Computed values

Q: What does optB88-vdW give for CuSn$_2$Sb$_3$ in Cc, #9?
A: The density of electronic states g(E) within roughly 0.4 eV on either side of the Fermi level is 0.194 states/eV per atom.

Task: estimate the vdW-DF-C09 result for HfTaS2Te2 in P3m1, No. 156.
Answer: density of electronic states g(E) within roughly 0.4 eV on either side of the Fermi level 0.456 states/eV per atom

Q: What does r2SCAN+rVV10 give for a Sn$_{Si}$ center (6-fold site) in Ni$_3$Si$_4$ in R$\bar{3}$m, #166 (substitution level 1/16)?
A: The density of electronic states g(E) within roughly 0.4 eV on either side of the Fermi level is 0.295 states/eV per atom.

Task: estimate the MS0 result for MgTaOs$_2$ in P4/mmm, #123.
Answer: density of electronic states g(E) within roughly 0.4 eV on either side of the Fermi level 0.619 states/eV per atom

Q: What does vdW-DF-cx give for a Co$_{Mo}$ center in MoIr$_3$ in P6$_3$/mmc, #194 (Co doping level: 25%)?
A: The density of electronic states g(E) within roughly 0.4 eV on either side of the Fermi level is 0.794 states/eV per atom, the spin polarisation near the Fermi level is -2.59 %, the net μ$_{spin}$ per cell is 3.215 Bohr magnetons and the maximum site-projected spin moment is 1.839 Bohr magnetons.

Task: estimate the r2SCAN result for a Cd$_{In}$ center (site 1 of 5) in In$_5$AlN$_4$As$_2$ in P3m1, #156 (substitution level 1/15).
Answer: density of electronic states g(E) within roughly 0.4 eV on either side of the Fermi level 0.143 states/eV per atom

Q: What does vdW-DF-cx give for Mg substituting for Zn (site 1 of 4) in IrCoZn6 in Pmm2 (1 in 24)?
A: The density of electronic states g(E) within roughly 0.4 eV on either side of the Fermi level is 0.436 states/eV per atom.

Q: What does SCAN+rVV10 give for a Sn$_{Al}$ center in Nb$_4$Al$_3$ in Cmmm, #65 (substitution level 1/12)?
A: The density of electronic states g(E) within roughly 0.4 eV on either side of the Fermi level is 0.768 states/eV per atom.

Q: What does PBEsol give for a neutral Vac$_{Nb}$ center in Hf$_3$NbCN$_2$ in Imm2, #44 (supercell of 35 atoms)?
A: The density of electronic states g(E) within roughly 0.4 eV on either side of the Fermi level is 0.471 states/eV per atom.

Task: estimate the mBEEF result for Be substituting for Sn in MnSn2 in I4/mcm (1 in 16).
Answer: density of electronic states g(E) within roughly 0.4 eV on either side of the Fermi level 0.578 states/eV per atom, spin polarisation near the Fermi level -31.22 %, net μ$_{spin}$ per cell 27.76 Bohr magnetons and maximum site-projected spin moment 3.655 Bohr magnetons

Q: What does PBEsol give for BaGe$_3$ in I4/mmm, #139?
A: The density of electronic states g(E) within roughly 0.4 eV on either side of the Fermi level is 0.405 states/eV per atom.

Q: What does rVV10 give for a neutral Cr interstitial in CuInCrS4 in Imma (28-atom cell)?
A: The density of electronic states g(E) within roughly 0.4 eV on either side of the Fermi level is 0.294 states/eV per atom, the spin polarisation near the Fermi level is 66.83 %, the net μ$_{spin}$ per cell is 13.99 Bohr magnetons and the maximum site-projected spin moment is 2.709 Bohr magnetons.

Q: What does PBEsol give for a Ti$_{Zr}$ center in ZrCuGe in Pnma, #62 (substitution level 1/8)?
A: The density of electronic states g(E) within roughly 0.4 eV on either side of the Fermi level is 0.459 states/eV per atom.

Q: What does HSE06 give for hexagonal Ta$_2$N in P$\bar{3}$1m, #162?
A: The density of electronic states g(E) within roughly 0.4 eV on either side of the Fermi level is 0.273 states/eV per atom.

Task: estimate the PBEsol result for Sr2Pd3InGe4 in C222.
Answer: density of electronic states g(E) within roughly 0.4 eV on either side of the Fermi level 0.423 states/eV per atom

Task: estimate the LDA result for Sb substituting for Si (site 3 of 10) in Si5C in Cm (1 in 30).
Answer: density of electronic states g(E) within roughly 0.4 eV on either side of the Fermi level 0.118 states/eV per atom